Calculations on monoclinic ordered PbSn2S0.5Se2.5 [#8] (-1% uniaxial strain along [001]) with DFT-PBE yield a theoretical lowest direct bandgap of 0.291 eV.